DFT results

formula	symmetry	case	functional	average DOS within approximately ±0.2 eV of the Fermi level [states/eV per atom]
RuPdNiSi6	I4mm	(100) surface, 3.9 Å film	PBEsol	0.524
SnP3	R-3m	(10-11) surface, 16.3 Å film	PBEsol	0.196